Relaxed structures from a DFT study of interstitial H in amorphous In-Ga-Sn-Zn oxide (In:Ga:Sn:Zn = 2:1:1:2)

They can include metastable forms and reference structures, such as a clean host or a free molecule. Learned potentials proposed many of the starting structures, and made any amorphous part.

A periodic cell (Ga10HIn20O85Sn10Zn20, charge +1), relaxed in r2SCAN:
146
Lattice="12.0614 0 0 0 12.0614 0 0 0 12.0614" pbc="T T T"
O 7.229 2.889 0.013
O 10.211 9.485 0.038
In 5.485 1.647 0.113
O 2.089 2.838 0.136
O 5.026 10.453 0.055
O 0.513 8.158 0.246
Sn 0.142 10.195 0.187
O 3.611 0.572 0.544
O 2.661 5.766 0.451
H 5.996 5.255 0.639
O 3.696 8.175 0.764
O 11.339 3.012 0.87
Ga 2.051 7.43 0.934
In 1.141 4.472 0.983
O 6.598 7.879 1.08
Zn 6.59 10.189 1.08
Zn 11.541 1.157 1.474
O 6.338 0.287 1.58
O 6.211 5.175 1.587
Zn 8.334 0.164 1.795
Sn 2.91 2.044 1.832
O 4.822 2.791 1.838
Zn 3.958 10.926 1.794
O 8.781 4.634 1.891
Zn 7.237 3.378 1.988
O 9.962 7.337 1.97
Ga 10.425 3.973 2.122
In 7.93 6.527 2.118
Ga 4.965 7.979 2.052
Zn 9.693 9.317 2.092
O 11.824 10.037 2.202
O 7.983 10.256 2.3
O 1.172 1.215 2.505
O 11.881 5.065 2.519
O 10.063 0.606 2.735
Zn 4.566 4.552 2.73
O 1.558 7.452 2.728
O 2.426 3.865 2.764
O 5.054 9.566 2.982
O 2.408 10.502 3.059
O 3.737 0.648 3.17
O 7.727 1.892 3.245
O 4.322 6.656 3.243
Ga 1.141 9.223 3.328
In 5.82 0.84 3.556
In 11.453 6.79 3.58
Zn 10.828 11.142 3.614
O 10.624 3.136 3.761
O 7.267 7.329 3.917
Sn 1.945 0.162 4.081
Ga 9.399 1.757 4.142
O 9.556 9.772 4.121
O 5.968 4.559 4.183
In 0.854 3.735 4.279
Ga 2.628 6.732 4.361
In 7.414 9.525 4.363
O 11.973 8.561 4.547
O 0.287 11.349 4.825
O 1.04 5.835 4.869
Sn 5.667 6.417 4.929
O 5.981 11.127 4.94
O 1.814 1.988 4.997
O 2.532 8.517 4.965
O 10.137 6.081 5.128
In 4.187 9.842 5.083
O 5.274 1.899 5.279
Zn 9.945 4.164 5.385
O 3.777 5.844 5.606
O 10.239 0.957 5.667
O 8.565 2.883 5.687
O 5.62 8.3 5.727
Zn 10.346 9.093 5.697
O 2.994 11.62 5.776
In 6.535 3.437 5.904
O 11.79 3.841 6.112
In 3.435 1.849 6.27
Zn 8.583 6.784 6.283
Zn 1.112 8.6 6.257
O 8.359 8.765 6.341
Ga 11.612 11.997 6.384
O 6.89 5.673 6.488
O 8.127 11.658 6.557
Zn 6.14 0.041 6.713
In 11.686 5.946 6.839
O 11.392 8.037 7.039
O 10.673 10.581 7.128
Sn 8.936 1.289 7.269
O 3.846 9.455 7.392
O 7.008 1.822 7.522
O 2.263 3.176 7.47
In 3.154 5.093 7.513
O 0.517 0.827 7.638
O 5.089 3.902 7.624
Ga 8.402 10.173 7.594
O 4.463 0.723 7.739
O 1.629 6.632 7.69
O 9.563 5.908 7.772
Sn 0.23 2.866 7.865
In 5.649 8.487 7.887
O 1.3 9.727 7.999
In 2.875 11.308 7.985
O 10.221 2.563 8.071
O 6.59 10.401 8.285
O 4.541 6.512 8.42
Zn 2.716 8.19 8.373
Sn 6.277 5.478 8.504
O 11.833 4.756 8.613
Sn 11.441 9.351 8.613
Zn 9.464 4.24 8.737
O 7.245 7.273 8.802
In 5.519 2.184 8.935
O 9.327 9.375 9.054
O 7.419 4.049 9.2
Zn 9.281 7.206 9.187
O 9.05 0.27 9.264
O 2.215 0.825 9.828
O 2.541 4.639 9.767
In 0.864 6.154 9.78
O 11.274 7.638 9.794
O 3.891 10.923 9.828
O 0.448 2.566 9.92
Zn 0.243 0.58 10.124
O 5.295 8.705 10.073
O 11.47 10.736 10.102
O 2.541 7.536 10.216
Sn 5.882 10.738 10.221
Ga 2.445 2.759 10.349
O 6.369 0.686 10.399
O 4.35 2.654 10.553
O 9.465 3.53 10.615
Sn 9.382 10.763 10.682
In 8.443 1.695 10.757
O 5.915 5.743 10.814
In 3.858 5.941 10.76
Zn 11.296 3.604 11.021
In 6.896 7.719 11.013
Zn 7.839 4.611 11.147
Zn 3.591 9.107 11.1
O 7.555 9.929 11.119
Ga 2.891 11.827 11.143
O 8.739 6.588 11.167
O 11.913 5.454 11.557
O 2.087 10.304 11.764
In 10.68 7.231 11.937
O 9.116 0.193 12.023
O 0.057 0.122 12.057

A periodic cell (Ga10HIn20O85Sn10Zn20, charge +1), relaxed in HSE06:
146
Lattice="12.0614 0 0 0 12.0614 0 0 0 12.0614" pbc="T T T"
O 7.224 2.87 0.005
O 10.215 9.485 0.015
O 5.026 10.458 0.05
In 5.483 1.635 0.115
O 2.088 2.845 0.15
O 0.505 8.17 0.249
Sn 0.131 10.199 0.167
O 2.644 5.769 0.448
O 3.609 0.573 0.541
H 6.005 5.255 0.661
O 3.682 8.179 0.778
O 11.345 3.029 0.887
Ga 2.04 7.43 0.93
In 1.14 4.473 0.994
O 6.587 7.859 1.082
Zn 6.592 10.173 1.073
Zn 11.557 1.167 1.478
O 6.343 0.289 1.585
O 6.229 5.163 1.601
Zn 8.34 0.143 1.792
Sn 2.909 2.039 1.832
O 4.805 2.785 1.825
Zn 3.953 10.928 1.797
O 8.793 4.645 1.909
Zn 7.271 3.367 1.968
O 9.96 7.332 1.967
Ga 10.436 3.985 2.143
In 7.932 6.529 2.129
Ga 4.956 7.973 2.056
Zn 9.709 9.311 2.088
O 11.809 10.05 2.178
O 7.985 10.235 2.294
O 1.193 1.193 2.498
O 11.889 5.073 2.531
O 10.056 0.619 2.735
Zn 4.581 4.537 2.738
O 1.555 7.466 2.723
O 2.412 3.849 2.764
O 5.035 9.561 2.978
O 2.385 10.512 3.042
O 3.747 0.648 3.168
O 7.718 1.895 3.253
O 4.323 6.658 3.256
Ga 1.124 9.232 3.286
In 5.822 0.835 3.548
In 11.462 6.787 3.596
Zn 10.835 11.161 3.612
O 10.623 3.137 3.773
O 7.246 7.332 3.912
Sn 1.961 0.157 4.077
Ga 9.389 1.765 4.144
O 9.557 9.793 4.117
O 5.934 4.558 4.223
In 0.884 3.749 4.299
Ga 2.631 6.753 4.371
In 7.435 9.522 4.352
O 11.968 8.58 4.52
O 0.292 11.388 4.823
O 1.053 5.845 4.863
Sn 5.658 6.42 4.94
O 6.004 11.109 4.916
O 1.849 1.988 4.974
O 2.54 8.533 4.962
O 10.154 6.08 5.139
In 4.21 9.824 5.075
O 5.301 1.856 5.308
Zn 9.966 4.152 5.403
O 3.776 5.865 5.621
O 10.201 0.944 5.669
O 8.555 2.891 5.692
O 5.618 8.289 5.745
Zn 10.346 9.122 5.701
O 3.011 11.596 5.763
In 6.535 3.433 5.913
O 11.819 3.858 6.118
Zn 1.098 8.683 6.219
In 3.433 1.847 6.269
Zn 8.587 6.782 6.293
O 8.369 8.771 6.329
Ga 11.608 12.027 6.379
O 6.885 5.678 6.488
O 8.112 11.664 6.603
Zn 6.138 0.099 6.655
In 11.692 5.962 6.852
O 11.419 8.05 7.027
O 10.713 10.589 7.118
Sn 8.931 1.29 7.285
O 2.266 3.192 7.44
O 3.838 9.419 7.398
O 7.016 1.839 7.549
In 3.16 5.089 7.514
O 0.509 0.87 7.617
O 5.104 3.893 7.63
Ga 8.355 10.155 7.602
O 4.449 0.722 7.726
O 1.627 6.594 7.715
O 9.574 5.925 7.782
Sn 0.236 2.883 7.871
In 5.625 8.468 7.908
O 10.223 2.573 8.039
O 1.306 9.734 7.997
In 2.919 11.266 7.967
O 6.573 10.362 8.305
O 4.546 6.487 8.428
Zn 2.678 8.168 8.373
Sn 6.278 5.479 8.491
O 11.826 4.757 8.614
Sn 11.445 9.358 8.601
Zn 9.469 4.239 8.734
O 7.225 7.27 8.804
In 5.499 2.159 8.934
O 9.333 9.389 9.035
O 7.435 4.091 9.196
Zn 9.278 7.218 9.195
O 9.057 0.282 9.272
O 2.215 0.836 9.849
O 2.543 4.621 9.778
In 0.863 6.139 9.786
O 11.29 7.652 9.783
O 3.902 10.93 9.82
O 0.446 2.574 9.916
Zn 0.248 0.585 10.129
O 5.289 8.698 10.091
O 11.46 10.73 10.088
O 2.542 7.514 10.224
Sn 5.884 10.723 10.228
O 6.358 0.669 10.399
Ga 2.445 2.751 10.37
O 4.355 2.632 10.552
O 9.458 3.502 10.613
Sn 9.38 10.758 10.668
In 8.436 1.679 10.764
O 5.896 5.746 10.836
In 3.848 5.923 10.763
Zn 11.288 3.605 11.032
In 6.882 7.702 11.017
Zn 7.832 4.598 11.13
Zn 3.585 9.1 11.111
O 7.558 9.918 11.102
Ga 2.904 11.824 11.137
O 8.743 6.607 11.159
O 11.912 5.463 11.56
O 2.068 10.313 11.735
In 10.683 7.241 11.929
O 0.015 0.112 12.049
O 9.092 0.17 12.008

A periodic cell (Ga10HIn20O85Sn10Zn20, charge +1), relaxed in r2SCAN:
146
Lattice="12.0614 0 0 0 12.0614 0 0 0 12.0614" pbc="T T T"
O 10.258 9.535 0.049
O 5.125 10.438 0.011
In 5.5 1.669 0.162
O 7.287 2.72 0.191
O 2.095 2.853 0.173
O 0.552 8.202 0.248
Sn 0.181 10.236 0.165
O 3.645 0.589 0.525
O 2.592 5.75 0.511
O 3.767 8.082 0.645
O 11.286 3.018 0.858
Ga 2.078 7.458 0.931
Zn 6.772 10.055 0.924
In 1.08 4.451 0.983
O 6.696 5.168 1.05
H 5.774 5.432 0.974
O 6.618 7.915 1.022
Zn 11.525 1.153 1.454
O 6.211 0.247 1.686
Zn 8.251 0.202 1.822
Sn 2.905 2.016 1.836
Zn 4.385 11.14 1.792
O 4.833 2.808 1.948
In 8.04 6.567 2.036
O 10.04 7.37 1.95
Ga 4.986 8.091 1.998
Zn 9.733 9.347 2.093
Zn 7.12 3.501 2.236
Ga 10.413 3.937 2.167
O 11.892 10.109 2.202
O 8.791 4.629 2.314
O 8.013 10.278 2.283
O 1.182 1.115 2.467
O 11.876 5.042 2.527
O 10.04 0.627 2.73
O 1.61 7.486 2.723
O 2.406 3.75 2.899
O 5.138 9.647 2.957
O 3.719 0.615 3.183
O 4.408 6.805 3.206
O 7.697 1.825 3.327
Ga 1.113 9.234 3.314
O 2.498 10.391 3.345
Zn 4.324 3.927 3.624
In 11.484 6.761 3.598
Zn 10.813 11.179 3.615
In 5.782 0.893 3.673
O 10.687 3.09 3.803
O 7.352 7.359 3.83
O 6.177 4.569 3.982
Sn 1.917 0.134 4.103
O 9.569 9.781 4.115
Ga 9.402 1.75 4.166
In 0.79 3.693 4.346
Ga 2.679 6.662 4.256
In 7.388 9.54 4.327
O 12.019 8.534 4.556
O 1.076 5.793 4.829
Sn 5.742 6.441 4.76
O 0.235 11.37 4.857
O 4.936 2.372 5.025
In 4.115 9.834 5.002
O 5.923 11.205 4.999
O 1.698 1.927 5.051
O 2.668 8.292 5.133
O 10.144 6.121 5.154
Zn 9.903 4.213 5.332
O 3.853 5.479 5.294
O 5.671 8.329 5.591
O 10.245 1.029 5.715
O 8.548 2.932 5.68
Zn 10.384 9.077 5.665
O 2.969 11.673 5.824
In 6.525 3.491 5.895
O 11.719 3.88 6.169
In 3.341 1.846 6.325
Zn 8.559 6.812 6.31
Zn 1.173 8.428 6.29
O 8.351 8.795 6.334
O 6.859 5.669 6.406
Ga 11.587 12.031 6.417
O 8.171 11.703 6.547
Zn 6.168 11.969 6.848
In 11.61 5.946 6.892
O 11.387 8.039 7.035
O 10.664 10.576 7.128
Sn 8.9 1.366 7.268
O 3.943 9.491 7.338
O 6.924 1.832 7.4
In 3.14 5.104 7.354
O 2.183 3.221 7.458
O 5.034 3.939 7.607
O 1.636 6.62 7.628
Ga 8.544 10.222 7.558
O 4.479 0.768 7.726
O 0.381 0.871 7.748
O 9.513 5.918 7.801
In 5.765 8.538 7.751
Sn 0.148 2.921 7.929
O 1.364 9.688 7.984
In 2.935 11.252 7.959
O 10.115 2.655 8.148
O 4.518 6.629 8.076
O 6.658 10.462 8.249
Zn 2.898 8.106 8.313
Sn 6.181 5.523 8.461
Sn 11.507 9.358 8.601
O 11.801 4.806 8.672
O 7.242 7.266 8.71
Zn 9.283 4.298 8.825
In 5.533 2.248 8.947
O 9.373 9.383 9.049
O 7.248 4.012 9.222
Zn 9.297 7.252 9.202
O 9.06 0.306 9.275
O 2.531 4.636 9.776
In 0.898 6.175 9.772
O 11.349 7.667 9.779
O 3.909 10.969 9.819
O 2.231 0.908 9.851
O 0.39 2.614 9.972
O 5.329 8.751 9.971
Zn 0.242 0.614 10.06
O 11.501 10.751 10.079
O 2.6 7.509 10.175
Sn 5.914 10.772 10.177
O 6.372 0.723 10.381
Ga 2.447 2.788 10.378
O 4.379 2.719 10.599
O 5.804 5.809 10.589
O 9.312 3.649 10.705
Sn 9.423 10.785 10.669
In 8.474 1.705 10.808
In 3.79 5.884 10.874
In 6.886 7.717 10.932
Zn 11.185 3.689 10.998
Zn 3.63 9.126 11.045
O 8.782 6.776 11.13
O 7.596 9.94 11.059
Ga 2.892 11.859 11.13
Zn 7.461 4.49 11.288
O 11.906 5.486 11.557
O 2.116 10.314 11.714
In 10.719 7.29 11.904
O 0.069 0.156 12.018
O 9.102 0.171 12.053

A periodic cell (Ga10HIn20O85Sn10Zn20, charge +1), relaxed in HSE06:
146
Lattice="12.0614 0 0 0 12.0614 0 0 0 12.0614" pbc="T T T"
O 10.264 9.539 0.035
O 5.143 10.447 0.001
In 5.491 1.664 0.163
O 7.275 2.696 0.188
O 2.094 2.861 0.193
Sn 0.174 10.24 0.157
O 0.545 8.216 0.255
O 3.645 0.592 0.524
O 2.583 5.763 0.515
O 3.749 8.106 0.663
O 11.295 3.033 0.877
H 5.829 5.45 0.921
Ga 2.068 7.467 0.933
Zn 6.795 10.011 0.893
In 1.082 4.459 0.99
O 6.737 5.167 1.021
O 6.604 7.894 1.01
Zn 11.54 1.163 1.464
O 6.206 0.262 1.703
Zn 8.246 0.183 1.827
Sn 2.904 2.008 1.841
Zn 4.43 11.153 1.785
O 4.812 2.808 1.934
O 10.033 7.364 1.944
In 8.046 6.561 2.041
Ga 4.98 8.088 2
Zn 9.741 9.34 2.095
Zn 7.14 3.492 2.232
Ga 10.426 3.947 2.188
O 11.886 10.118 2.191
O 8.8 4.628 2.319
O 8.005 10.258 2.277
O 1.201 1.093 2.466
O 11.88 5.058 2.525
O 10.03 0.641 2.732
O 1.611 7.505 2.724
O 2.398 3.734 2.901
O 5.129 9.642 2.957
O 3.724 0.614 3.185
O 4.41 6.807 3.212
O 7.686 1.827 3.346
Ga 1.097 9.243 3.3
O 2.483 10.388 3.38
Zn 4.331 3.921 3.608
In 11.493 6.752 3.618
Zn 10.815 11.197 3.617
In 5.78 0.888 3.686
O 10.697 3.093 3.817
O 7.331 7.36 3.812
O 6.169 4.575 3.99
Sn 1.928 0.133 4.109
O 9.563 9.799 4.11
Ga 9.395 1.759 4.167
Ga 2.686 6.673 4.253
In 7.393 9.531 4.315
In 0.811 3.699 4.364
O 12.012 8.535 4.545
O 1.095 5.791 4.807
Sn 5.737 6.44 4.76
O 0.234 11.408 4.856
O 1.723 1.93 5.037
O 4.946 2.364 5.038
In 4.12 9.821 4.986
O 5.936 11.194 4.993
O 2.679 8.288 5.143
O 10.157 6.117 5.17
O 3.861 5.492 5.295
Zn 9.924 4.199 5.355
O 5.676 8.319 5.592
O 10.214 1.022 5.716
O 8.537 2.941 5.688
Zn 10.387 9.095 5.663
O 2.978 11.669 5.827
In 6.521 3.497 5.896
O 11.745 3.899 6.181
In 3.34 1.845 6.326
Zn 8.553 6.806 6.327
Zn 1.171 8.432 6.28
O 8.364 8.797 6.324
O 6.846 5.668 6.406
Ga 11.578 12.051 6.416
O 8.172 11.71 6.585
Zn 6.173 11.964 6.849
In 11.593 5.955 6.919
O 11.397 8.043 7.036
O 10.687 10.578 7.124
Sn 8.893 1.375 7.273
In 3.143 5.106 7.332
O 3.945 9.466 7.335
O 6.927 1.844 7.417
O 2.188 3.236 7.438
O 5.041 3.939 7.616
O 1.634 6.599 7.63
Ga 8.534 10.212 7.559
O 4.473 0.768 7.718
O 0.37 0.906 7.732
O 9.512 5.925 7.818
In 5.754 8.528 7.752
Sn 0.155 2.935 7.937
In 2.966 11.218 7.94
O 1.372 9.685 7.985
O 10.115 2.664 8.117
O 4.511 6.616 8.071
O 6.648 10.442 8.248
Zn 2.889 8.083 8.317
Sn 6.166 5.524 8.461
Sn 11.519 9.365 8.593
O 11.799 4.809 8.677
O 7.219 7.261 8.7
Zn 9.27 4.285 8.825
In 5.516 2.235 8.942
O 9.384 9.393 9.037
O 7.245 4.045 9.23
Zn 9.302 7.272 9.204
O 9.066 0.311 9.287
O 2.516 4.623 9.803
In 0.895 6.167 9.775
O 11.371 7.682 9.772
O 3.917 10.977 9.809
O 2.223 0.921 9.881
O 0.38 2.62 9.968
O 5.329 8.754 9.976
Zn 0.241 0.621 10.07
O 11.494 10.747 10.069
O 2.595 7.493 10.182
Sn 5.917 10.764 10.173
O 6.36 0.711 10.375
Ga 2.445 2.784 10.403
O 4.382 2.702 10.595
O 5.77 5.82 10.585
O 9.306 3.605 10.7
Sn 9.428 10.78 10.66
In 8.459 1.677 10.817
In 3.768 5.873 10.876
In 6.876 7.701 10.92
Zn 11.178 3.69 11.013
O 7.602 9.932 11.031
O 8.791 6.816 11.114
Zn 3.631 9.126 11.055
Ga 2.904 11.857 11.125
Zn 7.461 4.455 11.275
O 11.903 5.494 11.56
O 2.098 10.327 11.692
In 10.723 7.303 11.897
O 0.021 0.144 12.017
O 9.072 0.143 12.045

A periodic cell (Ga10HIn20O85Sn10Zn20, charge +1), relaxed in r2SCAN:
146
Lattice="12.0614 0 0 0 12.0614 0 0 0 12.0614" pbc="T T T"
O 2.089 2.827 0.125
Sn 0.175 10.202 0.122
O 5.083 10.428 0.062
In 5.476 1.541 0.159
O 7.261 2.648 0.172
O 0.525 8.155 0.265
O 3.595 0.533 0.541
O 2.711 5.745 0.595
O 11.315 2.987 0.837
O 3.624 8.309 0.879
In 1.115 4.444 0.982
Ga 2.048 7.428 0.974
O 6.577 7.913 1.02
Zn 6.707 10.129 1.048
O 6.521 5.064 1.225
Zn 11.575 1.136 1.411
O 6.344 0.159 1.656
Zn 8.346 0.168 1.813
Sn 2.873 2.026 1.843
O 4.745 2.816 1.781
Zn 3.996 10.892 1.788
O 9.908 7.342 1.903
Zn 9.766 9.304 1.851
In 7.918 6.456 2.018
Ga 4.991 7.985 2.028
Zn 7.35 3.363 2.097
Ga 10.457 3.913 2.14
O 11.773 10.047 2.144
O 8.118 10.132 2.335
O 8.842 4.593 2.377
Zn 4.925 4.661 2.381
O 11.806 5.135 2.402
O 1.188 1.056 2.462
O 10.094 0.633 2.691
O 2.182 3.743 2.76
O 1.529 7.415 2.761
O 5.139 9.531 3.04
O 3.755 0.585 3.145
O 4.388 6.58 3.119
O 2.417 10.402 3.085
O 7.751 1.784 3.287
Ga 1.083 9.175 3.399
Zn 10.884 11.159 3.524
In 5.823 0.768 3.614
In 11.342 6.729 3.556
O 10.744 3.073 3.784
O 7.256 7.306 3.828
Sn 1.97 0.094 4.072
Ga 9.451 1.732 4.148
O 6.068 4.543 4.069
In 0.81 3.643 4.347
Ga 2.556 6.653 4.295
O 11.643 8.599 4.327
In 7.261 9.438 4.292
O 9.345 10.452 4.559
Sn 5.669 6.368 4.843
O 0.289 11.309 4.815
O 0.961 5.797 4.874
O 1.795 1.886 5.023
O 2.403 8.461 4.955
O 5.968 11.1 5.005
In 4.126 9.791 5.076
O 5.221 1.932 5.235
O 10.09 6.072 5.171
Zn 9.903 4.164 5.323
H 9.049 11.098 5.255
O 3.756 5.809 5.487
O 5.619 8.268 5.641
O 10.267 0.978 5.707
O 8.566 2.864 5.665
Zn 10.356 9.109 5.693
In 6.53 3.417 5.84
O 2.998 11.552 5.779
O 11.721 3.813 6.139
In 3.426 1.858 6.291
Zn 8.548 6.738 6.345
O 8.39 8.721 6.296
O 6.866 5.62 6.445
Ga 11.644 11.992 6.379
Zn 1.306 8.394 6.493
O 8.203 11.653 6.585
In 11.624 5.923 6.835
Zn 6.156 12.056 6.767
O 11.476 8.032 6.984
O 10.733 10.564 7.128
Sn 8.948 1.331 7.295
O 2.212 3.215 7.403
In 3.151 5.098 7.437
O 3.886 9.409 7.359
O 6.992 1.785 7.474
O 5.047 3.891 7.571
Ga 8.421 10.125 7.579
O 4.463 0.728 7.74
O 0.437 0.851 7.696
O 1.698 6.685 7.682
O 9.533 5.865 7.832
In 5.714 8.47 7.809
Sn 0.182 2.9 7.895
In 2.934 11.252 7.974
O 10.15 2.646 8.149
O 1.391 9.677 8.1
O 4.541 6.571 8.218
O 6.613 10.4 8.246
Sn 6.221 5.463 8.474
Zn 2.941 8.107 8.512
O 11.899 4.804 8.597
Sn 11.501 9.341 8.594
O 7.248 7.242 8.717
In 5.554 2.211 8.948
Zn 9.269 4.261 8.882
O 9.355 9.357 9.021
Zn 9.306 7.211 9.21
O 9.065 0.303 9.269
O 7.228 3.942 9.283
O 2.237 0.86 9.804
O 2.556 4.604 9.758
In 0.917 6.167 9.761
O 11.357 7.647 9.759
O 3.918 10.933 9.825
O 0.412 2.585 9.931
Zn 0.246 0.586 10.024
O 5.317 8.713 10.027
O 11.479 10.756 10.05
Sn 5.901 10.736 10.21
O 2.638 7.438 10.315
O 6.375 0.67 10.393
Ga 2.455 2.74 10.356
O 4.386 2.678 10.585
O 5.849 5.782 10.617
Sn 9.405 10.775 10.627
O 9.339 3.621 10.735
In 8.498 1.704 10.802
In 3.838 5.761 10.908
Zn 11.216 3.633 10.991
In 6.912 7.711 10.963
O 8.795 6.772 11.116
Zn 3.655 9.085 11.144
O 7.585 9.941 11.092
Ga 2.873 11.833 11.114
Zn 7.197 4.455 11.412
O 11.957 5.446 11.518
O 2.095 10.275 11.662
In 10.721 7.201 11.898
O 0.122 0.128 11.987
O 9.147 0.148 12.032
O 10.268 9.479 11.989

A periodic cell (Ga10HIn20O85Sn10Zn20, charge +1), relaxed in HSE06:
146
Lattice="12.0614 0 0 0 12.0614 0 0 0 12.0614" pbc="T T T"
O 2.087 2.833 0.133
Sn 0.166 10.207 0.127
O 5.083 10.435 0.056
In 5.465 1.52 0.163
O 7.235 2.635 0.156
O 0.516 8.168 0.275
O 3.59 0.536 0.54
O 2.673 5.75 0.573
O 11.329 3.004 0.857
O 3.64 8.261 0.85
In 1.105 4.445 0.981
Ga 2.039 7.432 0.973
O 6.579 7.902 1.019
Zn 6.711 10.117 1.04
O 6.526 5.057 1.241
Zn 11.595 1.15 1.424
O 6.332 0.159 1.668
Zn 8.35 0.156 1.821
Sn 2.868 2.028 1.841
O 4.723 2.817 1.767
Zn 9.76 9.295 1.837
Zn 4.013 10.914 1.802
O 9.895 7.34 1.903
In 7.917 6.45 2.03
Ga 4.991 7.978 2.026
Zn 7.386 3.343 2.068
O 11.766 10.048 2.146
Ga 10.475 3.937 2.156
O 8.114 10.126 2.342
Zn 4.949 4.644 2.406
O 8.848 4.59 2.362
O 11.792 5.19 2.362
O 1.212 1.041 2.464
O 10.1 0.645 2.697
O 2.144 3.725 2.753
O 1.547 7.436 2.76
O 5.125 9.524 3.035
O 3.767 0.593 3.145
O 4.394 6.583 3.13
O 2.411 10.41 3.088
O 7.756 1.775 3.281
Ga 1.082 9.182 3.383
Zn 10.894 11.174 3.531
In 5.829 0.763 3.62
In 11.349 6.729 3.575
O 10.759 3.087 3.791
O 7.236 7.308 3.822
Sn 1.993 0.092 4.075
Ga 9.454 1.742 4.147
O 6.051 4.55 4.103
Ga 2.562 6.664 4.294
O 11.664 8.595 4.335
In 7.266 9.432 4.289
In 0.833 3.637 4.371
O 9.347 10.454 4.561
O 0.971 5.791 4.849
O 0.301 11.349 4.813
Sn 5.662 6.373 4.854
O 1.843 1.888 5.009
O 2.418 8.463 4.955
O 5.983 11.088 4.991
In 4.138 9.776 5.072
O 10.103 6.065 5.185
O 5.249 1.91 5.257
Zn 9.923 4.147 5.349
H 9.057 11.092 5.258
O 3.758 5.821 5.49
O 10.245 0.969 5.706
O 8.557 2.863 5.66
O 5.622 8.264 5.651
Zn 10.367 9.123 5.699
In 6.533 3.42 5.847
O 3.016 11.53 5.771
O 11.747 3.823 6.144
In 3.441 1.867 6.296
O 8.398 8.719 6.292
Zn 8.547 6.731 6.364
Ga 11.647 12.011 6.376
O 6.856 5.623 6.454
Zn 1.29 8.396 6.473
O 8.206 11.648 6.608
Zn 6.164 0.008 6.75
In 11.614 5.928 6.847
O 11.474 8.029 6.994
O 10.772 10.565 7.119
Sn 8.95 1.323 7.301
O 2.219 3.232 7.377
In 3.151 5.103 7.43
O 3.891 9.391 7.357
O 7.006 1.791 7.496
O 5.057 3.886 7.572
Ga 8.396 10.108 7.581
O 4.456 0.727 7.733
O 0.438 0.884 7.675
O 1.695 6.676 7.672
In 5.701 8.458 7.822
Sn 0.19 2.909 7.898
O 9.529 5.862 7.851
In 2.965 11.223 7.955
O 10.153 2.652 8.106
O 1.398 9.68 8.088
O 4.537 6.558 8.22
O 6.602 10.38 8.25
Sn 6.209 5.465 8.475
Zn 2.913 8.102 8.499
O 11.91 4.808 8.585
Sn 11.512 9.353 8.59
O 7.227 7.235 8.718
In 5.548 2.2 8.946
Zn 9.251 4.239 8.886
O 9.364 9.375 9.008
Zn 9.316 7.225 9.213
O 9.069 0.307 9.275
O 7.204 3.968 9.31
O 2.237 0.867 9.828
O 2.561 4.603 9.763
In 0.907 6.164 9.756
O 11.375 7.666 9.754
O 3.92 10.93 9.818
O 0.42 2.592 9.92
Zn 0.253 0.593 10.039
O 5.32 8.714 10.035
O 11.474 10.755 10.042
Sn 5.901 10.726 10.21
O 2.613 7.447 10.302
O 6.359 0.654 10.392
Ga 2.464 2.742 10.37
O 4.393 2.655 10.579
O 5.808 5.802 10.623
Sn 9.407 10.774 10.62
O 9.357 3.554 10.71
In 8.484 1.684 10.808
In 3.805 5.798 10.9
Zn 11.219 3.625 11.001
In 6.91 7.707 10.964
O 8.807 6.821 11.107
O 7.586 9.94 11.074
Ga 2.883 11.827 11.113
Zn 3.652 9.095 11.151
Zn 7.073 4.429 11.414
O 11.948 5.453 11.504
O 2.082 10.286 11.669
In 10.726 7.206 11.9
O 0.078 0.117 11.992
O 9.114 0.129 12.025
O 10.274 9.493 11.982
